Calculated properties

triclinic AgBrCl6 (P-1, #2) by r2SCAN+rVV10 → minimum Cl–Cl interatomic distance 2.05 Å, shortest Br–Cl distance 2.37 Å, shortest Ag–Cl distance 2.56 Å
triclinic V6O5F19 (P1, #1) by r2SCAN+U+rVV10 shifted to the HSE06 gap → refractive index in the long-wavelength limit 1.82, high-frequency dielectric constant ε∞ 3.29, refractive index n (λ = 589 nm) 1.86, birefringence in the long-wavelength limit 0.180, birefringence at 589 nm 0.195, Abbe number 27
Ba6Ag5Sn (Immm) by r²SCAN → Ba 5p PDOS per atom integrated over occupied states 6.0, DOS-weighted average of E − EF over occupied Ba 5p states -14.32 eV, Ag 4d PDOS per atom integrated over occupied states 9.9, DOS-weighted average of E − EF over occupied Ag 4d states -4.81 eV, Sn 5s PDOS per atom integrated over occupied states 1.8, DOS-weighted average of E − EF over occupied Sn 5s states -6.70 eV
tetragonal La2PdPt3Sb4 (P-4m2, #115) by r²SCAN → unscreened intraband plasma energy 3.74 eV, lowest principal unscreened plasma frequency 2.71 eV, lowest plasmon energy ħω_pl 14.28 eV, fraction of incident sunlight absorbed by an opaque specimen 46 %, visible light transmission (VLT) through a 10 nm film 25 %, hyperbolic window width 0.00 eV
VInSn4 (P4/mcc) by r²SCAN → size of the spin moment per vanadium atom with spin-orbit interaction included 1.81 μB
triclinic pyridine iodine monochloride (P-1, #2) by r2SCAN+SOC → SOC-induced valence-band spin splitting 0.00 meV, spin-splitting parameter α of the valence band 0.00 eV Å, energy separation of the spin-split conduction bands 0.00 meV, conduction-band spin-splitting coefficient α 0.00 eV Å
TiV14Cr (Cmmm) by r²SCAN → magnitude of the Cr quadrupole coupling constant 0.903 MHz, frequency of the uppermost Cr NQR line 0.453 MHz
rhombohedral Li3Tl(NO3)4 (R32, #155) by r2SCAN shifted to the HSE06 gap → refractive index in the long-wavelength limit 1.76, high-frequency dielectric constant ε∞ 3.10, refractive index n (λ = 589 nm) 1.80, birefringence in the long-wavelength limit 0.332, birefringence at 589 nm 0.368, Abbe number 23
orthorhombic yttrium monoaluminate (Pmc2_1, #26) by r²SCAN → Y 4d PDOS per atom integrated over occupied states 1.2, occupied Y 4d band center relative to the valence band maximum -2.62 eV, Al 3p PDOS per atom integrated over occupied states 0.7, occupied Al 3p band center relative to the valence band maximum -3.64 eV, O 2p PDOS per atom integrated over occupied states 5.1, occupied O 2p band center relative to the valence band maximum -2.23 eV
cubic TiTaWRh (F-43m, #216) by r²SCAN → reflectance at a wavelength of 450 nm 63 %, reflectance at a wavelength of 550 nm 69 %, reflectance at a wavelength of 633 nm 60 %, reflectance at a wavelength of 650 nm 58 %
orthorhombic La6Pd5Pt (Immm, #71) by r²SCAN → lanthanum 5d density of states at the Fermi energy per eV per lanthanum atom 0.95, lanthanum 4f density of states at the Fermi energy per eV per lanthanum atom 0.11, palladium 4d density of states at the Fermi energy per eV per palladium atom 0.18, platinum 5d density of states at the Fermi energy per eV per platinum atom 0.18
orthorhombic Ni6RhZn (Fmmm, #69) by r²SCAN → average Bader volume of Ni 10.8 Å³, average Bader volume of Rh 14.8 Å³, average Bader volume of Zn 10.5 Å³